formula  space group  case  functional  result  experimental value
SmAlSF4  C2/m  -  r²SCAN+rVV10  mean atomic volume 15.3 Å³ per atom  -
VMn  Pm-3m  (100) surface  r²SCAN  specific surface energy 2.25 J/m2  -
Ta2CoB2  Immm  (121) surface  r²SCAN  WF 4.19 eV  -
triclinic ZrAl₄Mg₂SiN₈  No. 1  -  r²SCAN  shear elastic modulus 98 GPa; modulus of elasticity 248 GPa  -
tetragonal Ca₅GeP₂  No. 119  -  r²SCAN  ρ 2.24 g cm⁻³; decomposition energy (negative if stable) 126 meV/atom; E_coh per atom 3.61 eV/atom  -
triclinic Pr₂B₄O₈ICl(001) surface  No. 1  -  r²SCAN+rVV10  specific surface energy 0.13 J/m2  -
hexagonal Zr₂Ge  No. 180  -  r²SCAN  B_0 127 GPa  -
monoclinic BeZn₂O₃  No. 14  -  r²SCAN  mean atomic volume 10.2 Å³ per atom  -
cubic Mo₄TiS₈  No. 216  -  r²SCAN  E_f -1.00 eV/atom  -
hexagonal MnCrTaC₂P  No. 186  -  r²SCAN  E_f -0.38 eV/atom  -
hexagonal Pd₆LaSi₃  No. 186  -  r²SCAN  ρ 8.19 g cm⁻³; decomposition energy (negative if stable) 215 meV/atom; E_coh per atom 4.85 eV/atom; N(E_F) 0.23 per eV per atom  -
CoGa6O  R-3m  -  r²SCAN  ρ 5.67 g cm⁻³; decomposition energy (negative if stable) 226 meV/atom; E_coh per atom 3.39 eV/atom; N(E_F) 0.29 per eV per atom  -
monoclinic Ti₅Si₂O  No. 15  -  r²SCAN  ρ 4.62 g cm⁻³; decomposition energy (negative if stable) 73 meV/atom; E_coh per atom 5.65 eV/atom; N(E_F) 0.47 per eV per atom  -
orthorhombic TiTl₂O₅(101) surface  No. 62  against: water  band alignment in G0W0 (on r²SCAN's bands)  conduction-band margin for H₂ generation at pH 7 from one-shot GW -1.74 eV; depth of the G₀W₀ valence band maximum below the water oxidation level at pH 7 2.17 eV; lower of the HER and OER driving forces at pH 7 (G0W0) -1.74 eV  -
GaSe  P42/ncm  (502) surface  r²SCAN+rVV10  specific surface energy 0.59 J/m2  -
V3Te2Se  Cmcm  -  r²SCAN+rVV10  mean atomic volume 21.1 Å³ per atom  -
orthorhombic CoMnB₂  No. 38  -  r²SCAN  mean atomic volume 8.2 Å³ per atom  -
monoclinic CuRu  No. 10  non-spin-polarized  r²SCAN  mean atomic volume 12.6 Å³ per atom  -
orthorhombic calcium silicon nitride  No. 64  -  HSE06  calculated E_g^dir 3.42 eV  CaSiN2 (orthorhombic, Pbca): optical gap 4.16 eV (powder, diffuse reflection spectrum)
MnNbP2O6  P1  -  r²SCAN+U+rVV10  mean atomic volume 12.8 Å³ per atom  -
zinc-blende Ge₀.₅Si₀.₅  -  non-spin-polarized  r²SCAN  ρ 3.92 g cm⁻³; E_coh per atom 4.26 eV/atom  -
monoclinic VY₂LiN₄  No. 4  non-spin-polarized  r²SCAN  mean atomic volume 13.8 Å³ per atom  -
Ti3TaC4  P4/mmm  -  the RPA on the bulk modulus (on r²SCAN's orbitals)  bulk modulus in the random-phase approximation 280 GPa  -
orthorhombic manganese sulfate  No. 63  -  r²SCAN+U, by a search for non-collinear orders  total magnetic moment allowing for noncollinear order 0.00 μB per formula unit  -